Computed values

AlIn2ScO6 in No. 146 by r2SCAN meta-GGA → elastic stiffness C15 12.6 GPa
Ag2SrGeSe2S2 in No. 5 by r2SCAN meta-GGA → elastic stiffness C46 0.5 GPa
Ta7BiO19 in No. 188 by r2SCAN meta-GGA → elastic stiffness C11 255 GPa, elastic stiffness C12 251 GPa, elastic stiffness C13 101 GPa, elastic stiffness C33 392 GPa, elastic stiffness C44 76.5 GPa
SrBiO5N in No. 8 by r2SCAN meta-GGA → elastic stiffness C44 19.6 GPa, elastic stiffness C55 17.1 GPa, elastic stiffness C66 19.5 GPa, elastic stiffness C15 -3.5 GPa, elastic stiffness C25 0.1 GPa, elastic stiffness C35 1.6 GPa
ordered Sc0.125Al0.875N in No. 8 by r2SCAN meta-GGA → elastic stiffness C44 108 GPa, elastic stiffness C55 110 GPa, elastic stiffness C66 110 GPa, elastic stiffness C15 -1.8 GPa, elastic stiffness C25 4.1 GPa, elastic stiffness C35 -0.3 GPa
Be2GeSiAs4 in No. 82 by r2SCAN meta-GGA → elastic stiffness C11 140 GPa, elastic stiffness C12 50.5 GPa, elastic stiffness C13 49.8 GPa, elastic stiffness C33 143 GPa, elastic stiffness C44 74.0 GPa, elastic stiffness C66 74.3 GPa
ordered Hg0.25Cd0.75Te in No. 215 by r2SCAN+rVV10 and r2SCAN → elastic stiffness C11 53.3 GPa, elastic stiffness C12 37.8 GPa, elastic stiffness C44 19.4 GPa
Ga2Cu2Te3S in No. 5 by r2SCAN+rVV10 and r2SCAN → elastic stiffness C44 39.7 GPa, elastic stiffness C55 27.4 GPa, elastic stiffness C66 42.7 GPa, elastic stiffness C15 -10.9 GPa, elastic stiffness C25 0.8 GPa, elastic stiffness C35 10.1 GPa
Al4SrO7 in No. 31 by r2SCAN meta-GGA → elastic stiffness C11 115 GPa, elastic stiffness C12 19.3 GPa, elastic stiffness C13 11.7 GPa, elastic stiffness C22 96.9 GPa, elastic stiffness C23 8.3 GPa, elastic stiffness C33 104 GPa
Mg4SiS6 in Cc by r2SCAN meta-GGA → elastic stiffness C11 70.6 GPa, elastic stiffness C12 31.8 GPa, elastic stiffness C13 23.6 GPa, elastic stiffness C22 56.2 GPa, elastic stiffness C23 28.4 GPa, elastic stiffness C33 74.1 GPa
CdBeSe2 in Cm by r2SCAN meta-GGA → elastic stiffness C11 112 GPa, elastic stiffness C12 30.4 GPa, elastic stiffness C13 45.9 GPa, elastic stiffness C22 98.8 GPa, elastic stiffness C23 46.5 GPa, elastic stiffness C33 112 GPa
In2Ag2Se3S in No. 5 by r2SCAN+rVV10 and r2SCAN → elastic stiffness C46 0.2 GPa
Rb2TeSe2 in No. 36 by r2SCAN+rVV10 and r2SCAN → elastic stiffness C44 10.6 GPa, elastic stiffness C55 14.3 GPa, elastic stiffness C66 8.7 GPa
Fe3Sr3SbSi2O14 in No. 150 by r2SCAN+U and HSE06 → elastic stiffness C11 134 GPa, elastic stiffness C12 81.0 GPa, elastic stiffness C13 76.7 GPa, elastic stiffness C33 196 GPa, elastic stiffness C44 42.0 GPa, elastic stiffness C14 -8.6 GPa
Ga2AlAsTe3 in Cm by r2SCAN+rVV10 and r2SCAN → elastic stiffness C44 31.1 GPa, elastic stiffness C55 26.3 GPa, elastic stiffness C66 18.0 GPa, elastic stiffness C15 -3.2 GPa, elastic stiffness C25 5.4 GPa, elastic stiffness C35 -10.8 GPa
GaAgP2S6 in No. 5 by r2SCAN+rVV10 and r2SCAN → elastic stiffness C46 -1.5 GPa
Ca2InGaO5 in Cmc21 by r2SCAN meta-GGA → elastic stiffness C44 65.6 GPa, elastic stiffness C55 57.1 GPa, elastic stiffness C66 65.2 GPa
SiO2 in C2221 by r2SCAN meta-GGA → elastic stiffness C11 65.4 GPa, elastic stiffness C12 -7.3 GPa, elastic stiffness C13 -28.1 GPa, elastic stiffness C22 79.1 GPa, elastic stiffness C23 27.1 GPa, elastic stiffness C33 69.7 GPa
Ca4MgNi3Si8O24 in C2 by r2SCAN+U and HSE06 → elastic stiffness C11 221 GPa, elastic stiffness C12 85.6 GPa, elastic stiffness C13 68.6 GPa, elastic stiffness C22 187 GPa, elastic stiffness C23 70.1 GPa, elastic stiffness C33 284 GPa
Ag3AsS4 in No. 31 by r2SCAN meta-GGA → elastic stiffness C11 62.7 GPa, elastic stiffness C12 44.6 GPa, elastic stiffness C13 27.4 GPa, elastic stiffness C22 75.5 GPa, elastic stiffness C23 46.5 GPa, elastic stiffness C33 64.3 GPa
BeZnS2 in No. 122 by r2SCAN meta-GGA → elastic stiffness C11 135 GPa, elastic stiffness C12 65.9 GPa, elastic stiffness C13 65.3 GPa, elastic stiffness C33 127 GPa, elastic stiffness C44 65.6 GPa, elastic stiffness C66 66.3 GPa
PdSnS in Pca21 by r2SCAN meta-GGA → elastic stiffness C44 38.8 GPa, elastic stiffness C55 45.5 GPa, elastic stiffness C66 40.9 GPa
C4H8ClLiO2 in No. 19 by r2SCAN+rVV10 and r2SCAN → elastic stiffness C44 10.1 GPa, elastic stiffness C55 10.3 GPa, elastic stiffness C66 6.7 GPa
RbZn2BO3Br2 in No. 155 by r2SCAN meta-GGA → elastic stiffness C11 87.3 GPa, elastic stiffness C12 36.3 GPa, elastic stiffness C13 21.3 GPa, elastic stiffness C33 32.5 GPa, elastic stiffness C44 6.3 GPa, elastic stiffness C14 3.5 GPa